First-principles data

(001) BaP$_{2}$Ru$_{2}$ surface (I4/mmm); r2SCAN; work function 1.50 eV
(100) CuLiNaP surface (Pmn2$_{1}$); r2SCAN; surface energy 0.36 J/m²
O$_{3}$RaTi (Pm$\bar{3}$m); r2SCAN+rVV10; density ρ 8.12 g/cm³; decomposition energy (negative if stable) 21 meV atom⁻¹; energy of cohesion 6.38 eV/atom
K$_{16}$Mo$_{7}$O$_{29}$ (Pm); r2SCAN; density ρ 2.90 g/cm³; decomposition energy (negative if stable) 40 meV atom⁻¹; energy of cohesion 4.80 eV/atom
Be2Ga5P5Se2 (R3m); HSE06; calculated min. direct gap 2.54 eV; density ρ 4.11 g/cm³; decomposition energy (negative if stable) 38 meV atom⁻¹
K$_{8}$OSe$_{3}$ (Pm$\bar{3}$m); HSE06; volume 33.6 Å^3/atom
(20$\bar{2}$1) Au$_{4}$OsPd$_{11}$Sn$_{16}$ surface (P$\bar{3}$m1); r2SCAN; surface energy 1.00 J/m²
Ir$_{2}$Ni$_{4}$O$_{16}$PdPt (Cmm2); r2SCAN; magnetic moment per atom 0.28 μB per atom
PdSi (I4/mmm); r2SCAN; density ρ 5.66 g/cm³; energy of cohesion 4.58 eV/atom; density of states at the Fermi level 0.506 per eV per atom [measured: PdSi (MnP type, Pnma): density = 7.693 g/cm³ (X-ray density)]
2H-AsGa; r2SCAN; density ρ 5.27 g/cm³; decomposition energy (negative if stable) 11 meV atom⁻¹; energy of cohesion 3.29 eV/atom [measured: AsGa (F-43m): cohesive energy = 3.26 eV per atom; AsGa (cubic, F-43m): density = 5.32 g/cm³ (298 K)]
Na2Zn2Al7P9 (P3m1); r2SCAN+rVV10; formation energy -0.65 eV/atom
Al$_{2}$BMn$_{3}$ (P4$_{1}$32); r2SCAN; density ρ 5.27 g/cm³; decomposition energy (negative if stable) 144 meV atom⁻¹; energy of cohesion 4.07 eV/atom; density of states at the Fermi level 0.51 per eV per atom
AsKLa$_{2}$Se$_{2}$ (P$\bar{3}$m1), neutral Se vacancy defect; r2SCAN+rVV10; vacancy-induced Δμ$_{tot}$ 1.05 μ_B
AlLaO$_{6}$SrTi (F$\bar{4}$3m); r2SCAN; formation energy -3.52 eV/atom
GeLiMg$_{7}$O$_{32}$V$_{15}$ (R3); r2SCAN+U; magnetic moment per atom 0.00 μB per atom
Na$_{3}$S$_{16}$Sc$_{8}$Zr$_{3}$ (P6$_{3}$/mmc); r2SCAN; shear modulus of elasticity 41 GPa; Young's modulus E 102 GPa
Ba$_{2}$O$_{6}$ (C2/m); r2SCAN; calculated energy gap 0.00 eV
As$_{3}$B$_{4}$Sb (Pmn2$_{1}$); HSE06; calculated min. direct gap 1.54 eV; calculated band gap including spin-orbit coupling 1.48 eV; density ρ 5.56 g/cm³; decomposition energy (negative if stable) 155 meV atom⁻¹
TaO(AsO4) (Cc); r2SCAN+D4; formation energy -2.25 eV/atom
Ag$_{2}$NaTe$_{2}$ (P$\bar{3}$m1); r2SCAN; B$_{0}$ 31 GPa
Au$_{2}$N$_{2}$TaTi$_{2}$ (R$\bar{3}$m); r2SCAN; volume 13.3 Å^3/atom
HgO$_{5}$Te$_{2}$ (Pbcn); r2SCAN; volume 17.5 Å^3/atom
BiCs$_{2}$Se$_{3}$Tl (P$\bar{1}$); r2SCAN+rVV10; average sound velocity v$_{m}$ 1.03 km/s; longitudinal sound velocity along the fastest direction 2.13 km/s; minimum sound velocity over all directions 0.66 km/s; acoustic impedance Z (polycrystal) 10.2 MRayl; κ$_{min}$ (Cahill, 300 K) 0.18 W/m-K
Bi$_{2}$O$_{13}$Sn$_{5}$ (P$\bar{1}$); r2SCAN+rVV10; formation energy -1.72 eV/atom
(310) C$_{3}$Ga$_{2}$Ge$_{4}$Ti$_{4}$V$_{2}$ surface (Cmc2$_{1}$); r2SCAN; surface energy 1.51 J/m²
Zn2OH(OH) (Pmn21); r2SCANh; calculated min. direct gap 3.83 eV; density ρ 4.28 g/cm³; decomposition energy (negative if stable) 62 meV atom⁻¹
BaPr2Lu2O7 (P21); r2SCAN, without spin-orbit coupling, at 300 K; electron effective mass for density of states calculations 6.21 mₑ; hole DOS mass 3.07 mₑ
HfSn$_{2}$ (Fddd); r2SCAN+rVV10; calculated energy gap 0.00 eV
Ca$_{3}$In$_{2}$N$_{3}$ (I4/mmm); r2SCAN; volume 17.7 Å^3/atom
C$_{3}$Lu$_{2}$Y$_{2}$ (I2$_{1}$3); r2SCAN+rVV10; volume 16.4 Å^3/atom
BNaO$_{4}$Si (Cc); r2SCAN; formation energy -2.71 eV/atom
(10$\bar{1}$1) LaO$_{4}$Y$_{2}$ surface (R$\bar{3}$m); the study of a molecule's splitting in DFT (r2SCAN, on a path from the gas that only a learned potential relaxed) (remark: on (10−11)); DFT-r2SCAN reaction barrier for H$_{2}$ dissociation starting from the free molecule and clean surface 0 eV